Calculated properties

bixbyite In2O3 (Ia-3, cubic), Bi_In defect, charge +1, spin 1/2, on the In site with 6 O at a mean 2.19 Å, about C2 symmetry, nucleus: In with 6 O at 2.15 to 2.20 Å, 3.89 Å from the atom with the most spin, mean of 2 alike | DD-PBE0 on HSE06 geometries (remark: the isotropic part lacks core polarization) | indium-115 isotropic HFC constant 17.8 MHz | anisotropic ¹¹⁵In hyperfine interaction constant b (A∥ = a + 2b) 1.30 MHz